DFT results

Formula  Theory  Remark  Result
dissociation of adsorbed Mo(CH3C(CH2)(CH3)N) into Mo* and CH3C(CH2)(CH3)N* on Mo(111)  harmonic transition-state theory on rev-vdW-DF2  this method missed its lab check on barriers  log10 of the forward rate constant in s⁻¹ at 200 °C 4.7; log10 of the forward rate constant in s⁻¹ at 300 °C 6.2; log10 of the forward rate constant in s⁻¹ at 400 °C 7.2; base-10 logarithm of the per-site reverse rate constant in s⁻¹ at 300 °C and unit coverages 7.1
the reaction H2O* + Cl* → HCl* + OH* on Ru(0001)  harmonic transition-state theory on r2SCAN+rVV10//rev-vdW-DF2  the same calculation in rev-vdW-DF2 missed its lab check on barriers; only an estimate, as no saddle converged  log10 k_fwd (s⁻¹ per site, unit coverages) at 200 °C -2.1; log10 k_fwd (s⁻¹ per site, unit coverages) at 300 °C 0.6; log10 k_fwd (s⁻¹ per site, unit coverages) at 400 °C 2.5; base-10 logarithm of the per-site reverse rate constant in s⁻¹ at 300 °C and unit coverages 13.0